Calculated properties

compound; case; functional; remark; result
CH2CH(CH2)O* + O* → CH2CH(CH)O* + OH* step on the (111) surface of Pt; -; optB88-vdW//rev-vdW-DF2; not checked against measurements; ΔE_rxn (species adsorbed separately) 0.62 eV
ZB gallium arsenide; iridium incorporated on the gallium sublattice (IrGa), charge +1, spin 1/2, about C3v symmetry, nucleus: Ir with 4 As at 2.38 to 2.40 Å, part of the defect and with the most spin; PBEsol on HSE06 geometries; sensitive to the k-mesh; Voronoi spin population of the atom 0.347 electrons